Computed values

Task: estimate the r2SCAN meta-GGA result for a tungsten dopant on a hafnium site (W_Hf) in monoclinic hafnium oxide (P21/c) (remark: some electrons of W_Hf(-3) may be the host's own).
Answer: metastable (2-/3-) level relative to the valence band maximum 4.73 eV